Calculated properties

## amorphous Ir65Al35, melt-quenched
r²SCAN on PBEsol geometries results
remark: a learned potential made the glass
density of states at the Fermi level: 0.60 states/(eV atom)

## Rh [Fm-3m], free-standing 1.71 nm thick (100) film, 9 atomic layers
RPBE on rescaled r²SCAN geometries results
density of states at the Fermi level: 1.47 states/(eV atom)